Calculated properties

Within r2SCAN+rVV10, LaBiSe (space group P4/nmm) is found to have an abs. cross section per particle volume (small sphere in water, 400–700 nm) of 23 μm²/μm³ and an abs. cross section per particle volume (small sphere in water, 700–1350 nm) of 5.7 μm²/μm³. Within r2SCAN+rVV10, C$_{6}$H$_{6}$CdN$_{8}$O$_{4}$ (space group C2/c) is found to have a ΔE$_{f}$ of -0.27 eV/atom.